{"formula": "tetragonal Y2La2O", "sg": "P4/mmm, no. 123", "xc": "DFT (r2SCAN)", "ΔHf [eV per atom]": -1.2}
{"formula": "tetragonal In2GaAlSb4", "sg": "P-4m2, no. 115", "xc": "DFT (PBEsol)", "ΔHf [eV per atom]": -0.1}
{"formula": "cubic TaNiCuAl", "sg": "F-43m, no. 216", "xc": "DFT-LDA", "ΔHf [eV per atom]": -0.3}
{"formula": "HfTaPdSb3", "sg": "I212121", "xc": "r2SCAN+SOC", "ΔHf [eV per atom]": -0.3}
{"formula": "tetragonal molybdenum disilicide", "sg": "P4/mmm, no. 123", "xc": "DFT (PBEsol)", "ΔHf [eV per atom]": -0.1, "experiment": "MoSi2 (tetragonal, I4/mmm): formation enthalpy = -131.8 kJ/mol, or -0.4553 eV/atom (298 K)"}
{"formula": "orthorhombic Pb3Si3Ge2", "sg": "Pmm2, no. 25", "xc": "hybrid DFT (HSE06)", "ΔHf [eV per atom]": 0.3}
{"formula": "orthorhombic ZrSnO4", "sg": "Cmmm, no. 65", "xc": "DFT (r2SCAN)", "ΔHf [eV per atom]": -2.8}
{"formula": "tetragonal Na2BaSiS4", "sg": "I-42m, no. 121", "xc": "PET-OMAD-S+D3(BJ) (machine-learned potential)", "ΔHf [eV per atom]": -1.5}
{"formula": "AgNaCu2Se2", "sg": "P-3m1", "xc": "hybrid DFT (HSE06)", "remark": "doubtful: it includes the strain energy of another functional's geometry", "ΔHf [eV per atom]": -0.5}
{"formula": "WPtCu", "sg": "P4/nmm", "xc": "DFT (r2SCAN)", "ΔHf [eV per atom]": -0.2}
{"formula": "monoclinic Ba4PC", "sg": "P2/m, no. 10", "xc": "DFT-LDA", "remark": "doubtful: it includes the strain energy of another functional's geometry", "ΔHf [eV per atom]": -0.1}
{"formula": "tetragonal Nb3Ru4Al", "sg": "I4/mmm, no. 139", "xc": "DFT (PBEsol)", "ΔHf [eV per atom]": -0.4}
{"formula": "tetragonal ScNb2Al", "sg": "P4/mmm, no. 123", "xc": "BEEF-vdW", "ΔHf [eV per atom]": -0.1}
{"formula": "TaCu3", "sg": "P4/mmm", "xc": "hybrid DFT (HSE06)", "ΔHf [eV per atom]": 0.5}
{"formula": "Cu3Au-type TiPt3", "xc": "vdW-DF2", "ΔHf [eV per atom]": -0.8}
{"formula": "trigonal GeGaAsSe", "sg": "P3m1, no. 156", "xc": "PET-OMAD-S+D3(BJ) (machine-learned potential)", "ΔHf [eV per atom]": -0.3}
{"formula": "tetragonal Sc2RhNi", "sg": "P4/mmm, no. 123", "xc": "DFT (r2SCAN)", "ΔHf [eV per atom]": -0.8}
{"formula": "In2PAs", "sg": "P3m1", "xc": "MACE-MPA-0 (machine-learned potential)", "ΔHf [eV per atom]": -0.2}
{"formula": "orthorhombic HgZn2Sn2Te5", "sg": "Imm2, no. 44", "xc": "DFT-LDA", "ΔHf [eV per atom]": -0.2}
{"formula": "orthorhombic Ru2N", "sg": "Pnnm, no. 58", "xc": "PET-MAD-S 1.6 (machine-learned potential)", "ΔHf [eV per atom]": 0.4}
{"formula": "monoclinic Cd3Sn3Bi2AsSb3", "sg": "Cm, no. 8", "xc": "PET-OMAD-S (machine-learned potential)", "ΔHf [eV per atom]": 0.1}
{"formula": "MgCd4S5", "sg": "I-4m2", "xc": "DFT (r2SCAN)", "ΔHf [eV per atom]": -1.0}
{"formula": "orthorhombic Ru7Pt", "sg": "Fmm2, no. 42", "xc": "hybrid DFT (HSE06)", "remark": "doubtful: it includes the strain energy of another functional's geometry", "ΔHf [eV per atom]": 0.0}
{"formula": "hexagonal Y3CuZn2Al3", "sg": "P-62m, no. 189", "xc": "PET-OMAD-S (machine-learned potential)", "ΔHf [eV per atom]": -0.5}
{"formula": "tetragonal Y5In", "sg": "P4/mmm, no. 123", "xc": "DFT (PBEsol)", "ΔHf [eV per atom]": -0.2}
{"formula": "tetragonal Ba2LaAu", "sg": "P4/mmm, no. 123", "xc": "PET-MAD-S 1.6 (machine-learned potential)", "ΔHf [eV per atom]": -0.3}
{"formula": "hexagonal Mg6InSn", "sg": "P-6m2, no. 187", "xc": "r2SCAN+D3(BJ)", "ΔHf [eV per atom]": -0.1}
{"formula": "W10CuAg", "sg": "Immm", "xc": "hybrid DFT (HSE06)", "ΔHf [eV per atom]": 0.4}
{"formula": "orthorhombic Ti2PtAu", "sg": "Cmmm, no. 65", "xc": "OFR2", "ΔHf [eV per atom]": -0.6}
{"formula": "rhombohedral LuKO2", "sg": "R-3m, no. 166", "xc": "MACE-MPA-0 (machine-learned potential)", "ΔHf [eV per atom]": -2.7}
{"formula": "TiCu4Al3", "sg": "I4/mmm", "xc": "PET-OMat-S (machine-learned potential)", "ΔHf [eV per atom]": -0.2}
{"formula": "monoclinic ScAgS2", "sg": "C2, no. 5", "xc": "DFT (PBEsol)", "ΔHf [eV per atom]": -1.3}